PdNiTi2La in I4mm; MACE-MPA-0 (machine-learned potential); lowest zone-centre optic mode frequency (negative when imaginary) 83.38 cm-1
ZnAgZr in P-6m2; DFT (r2SCAN); average volume per atom 17.7 A^3/atom
Zr3Ca4O10 in I4/mmm; rigid-ion Morse (force field); lowest zone-centre optic mode frequency (negative when imaginary) -97.82 cm-1
Ni3PtO6 in R3; DFT (PBEsol); average volume per atom 9.5 A^3/atom
KTaN2 in I-42d; LAK; average volume per atom 18.7 A^3/atom
Cu2Pd3V in P4/mmm; PET-MAD-S 1.6 (machine-learned potential); average volume per atom 13.5 A^3/atom
CaHP in Pnma; DFT (r2SCAN) (remark: doubtful); effective mass of electrons 0.49 m_0
Sr3BrCl5 in Amm2; DFT (PBEsol); ε_s 9.8
GaAuZr4N2 in P-6m2; DFT (LDA); average volume per atom 15.6 A^3/atom
ε-InSe, -3% strain applied along the [0001] axis; r2SCAN+D3(BJ); lowest zone-centre optic mode frequency (negative when imaginary) 22.89 cm-1
Cd5ZnS4Te2 in P1; DFT (PBEsol); effective mass of electrons 0.08 m_0
Sn2MnCr3 in P4mm; DFT (LDA); average volume per atom 13.5 A^3/atom
Nb3TaAs2P2 in Cm, -3.6% biaxial strain in (001), no Poisson relaxation; DFT (PBEsol) (remark: without LO-TO splitting); highest phonon wavenumber at q = 0 (without LO–TO splitting) 448 cm-1
TeO2 in Pmc21; HSE06+BSE; refractive index at λ = 589 nm from the Bethe–Salpeter equation 2.415 [measured: TeO2 (P41212): refractive index = 2.26 (at 633 nm)]
Sc2SnO2 in I4/mmm; r2SCAN+rVV10; average volume per atom 16.9 A^3/atom
TiCo4Al3 in I4/mmm; PET-OMat-S (machine-learned potential); ΔE_f -0.61 eV/atom